crystal & theory & remark & energy of dissociation at 0 K [eV] \\
\hline
the gas-phase dissociation Zn(NEtMe)⁺ → Zn + NEtMe⁺ (rearranged) & ωB97M-V//ωB97X-D3(BJ) & not checked against measurements; the ion is at best metastable & -1.65 \\